First-principles data

- Cd2ZrO4 in P4322: r2SCAN D_calc 6.274 g/cm³, avg. NN distance rNN 2.130 angstrom, lattice constant a 6.629 angstrom, c lattice constant 9.155 angstrom, average distance from Zr to its 6 nearest neighbors 2.117 angstrom
- Sn2PbGeSeTe3 in Pm: HSE06 theoretical bandgap 0.50 eV
- La2Pd2Bi in P4/mbm, neutral Bi on the La site, 30-atom cell: r2SCAN (remark: doubtful: the result may have an error that comes from the set-up or the analysis) mean radial displacement of the defect's first coordination shell (positive outward) -0.071 angstrom
- Ba2CuO3 in Immm, Nb substituting for Cu, 1 in 5: r²SCAN+rVV10+SOC (remark: doubtful: it includes the strain energy of another functional's geometry) substitutional energy -3.36 eV
- CsVP2S7 in C2, neutral S-site vacancy (site 4 of 4), 33-atom cell: r2SCAN net spin magnetisation per cell 6 μB, highest spin magnetic moment among all atomic sites 1.801 μB
- ordered InAs0.2Sb0.8(010) in Cm, 9.1 Å film: r²SCAN+D3(BJ)-ATM (remark: doubtful: it includes the strain energy of another functional's geometry) surface energy per unit area 0.53 J/m2
- Ca2CdPAs in Cmc21: PET-MAD-S 1.6 (machine-learned potential) bulk modulus B 49 GPa
- Ta3W2Mo in Cmmm, Ag on the Mo site, 25% Ag: rev-vdW-DF2 density of states within about 0.4 eV of the Fermi energy 0.678 states/eV per atom
- arsenious oxide in C2, freestanding sheet, 3 layers: r²SCAN+D3(BJ) electron affinity (EA) 2.22 eV
- Fe3PtPdNi3 in P4mm: r2SCAN density of states within about 0.4 eV of the Fermi energy 0.729 states/eV per atom, spin polarization near the Fermi level -61.93 %, highest spin magnetic moment among all atomic sites 3.263 μB
- Mn2Fe2Co(10-11) in R-3m, 8.4 Å film: PBEsol (remark: doubtful) density of states within about 0.2 eV of the Fermi energy 1.329 states/eV per atom, spin polarization near the Fermi level -19.03 %, highest spin magnetic moment among all atomic sites 2.652 μB
- vanadium monoboride(001) in Pnma, 6.4 Å film: r2SCAN density of states within about 0.2 eV of the Fermi energy 0.659 states/eV per atom
- La2Cu2O5 in Pbam: r²SCAN+SOC density of states within about 0.4 eV of the Fermi energy 0.238 states/eV per atom
- La6RuSn2 in P-62m: r2SCAN formation enthalpy -0.58 eV atom⁻¹
- AgCu2GaTe4 in Amm2: BEEF-vdW density of states within about 0.4 eV of the Fermi energy 0.501 states/eV per atom
- Rh4PtAl5(110) in P4/mmm, 6.2 Å film: PBEsol surface energy per unit area 1.96 J/m2